First-principles data

Sr3Au8Bi [R3m] by r²SCAN => electrons per atom (filled shells, Au 5d) 9.8, band centre from the Fermi level (filled shells, Au 5d) -4.59 eV, electrons per atom (filled shells, Bi 6s) 1.9, band centre from the Fermi level (filled shells, Bi 6s) -10.84 eV, electrons per atom (filled shells, Bi 6p) 4.0, band centre from the Fermi level (filled shells, Bi 6p) -2.35 eV
C15H11NO4 [P-1] by r²SCAN+rVV10 => electrons per atom (filled shells, N 2p) 3.5, band centre from the valence band top (filled shells, N 2p) -6.82 eV
EuSe2O5 [P-1] by r²SCAN => electrons per atom (filled shells, O 2p) 4.7, band centre from the Fermi level (filled shells, O 2p) -4.48 eV
NaCd2InTe4 [I-42m] by r²SCAN+rVV10 shifted to the HSE06 gap => refractive index at long wavelengths 2.57, electronic permittivity 6.60, refractive index at 589 nm 2.96, birefringence at long wavelengths 0.001, birefringence at 589 nm 0.016, onset of direct absorption at 1 per μm 1.87 eV
CsK2Cu2F7 [I4/mmm] by r²SCAN+U => theoretical band gap 1.94 eV
La2Pt8Sb [Amm2] by r²SCAN => interband ε2 (0.5 eV) 62, interband ε2 (0.75 eV) 55, interband ε2 (1 eV) 44, interband ε2 (1.25 eV) 38, interband ε2 (1.5 eV) 32, interband ε2 (2 eV) 20
RbBiIF3 [C2/m] by r²SCAN => hole mass (along b) 0.37 m_e, hole mass (along a) 2.4 m_e
Yb4OCl6 [P63mc] by r²SCAN => field gradient Vzz (O) 0.29 ×10²¹ V/m², field gradient's asymmetry (O) 0.00, quadrupole coupling size (O) 0.181 MHz, highest NQR line (O) 0.054 MHz
KIn2Br3 [I4/mmm] by r²SCAN+rVV10 => mean Bader charge (K) 0.84 e, mean Bader charge (In) 0.71 e, mean Bader charge (Br) -0.75 e
Mg14MnVO16 [P4/mmm] by r²SCAN+U => nearest neighbours (Mg–O) 2.06 Å, nearest neighbours (Mn–O) 2.12 Å, nearest neighbours (V–O) 2.12 Å
Sc3MgZn8 [R3m] by r²SCAN => theoretical band gap 0.00 eV
MnRu2 [Cmcm] by r²SCAN => mean Bader basin volume (Mn) 10.7 Å³, mean Bader basin volume (Ru) 14.8 Å³
CoAsTe [Pmn21] by r²SCAN => width of hyperbolic range 0.02 eV, mean interband ε2 from 800 to 2500 nm 7.6
K3ScP2 [Ibam] by r²SCAN+rVV10 => electron mass (along a) 0.56 m_e, electron mass (along b) 0.71 m_e, electron mass (along c) 0.74 m_e
Rb2Ag2TiSe4 [C222] by r²SCAN+rVV10 => electron mass (along a) 0.81 m_e, electron mass (along b) 1.1 m_e, electron mass (along c) 1.2 m_e
NH4Te2 [I-42m] by r²SCAN+rVV10 => interband ε2 (0.5 eV) 25, interband ε2 (0.75 eV) 5.2, interband ε2 (1 eV) 1.9, interband ε2 (1.25 eV) 0.95, interband ε2 (1.5 eV) 0.56, interband ε2 (2 eV) 0.26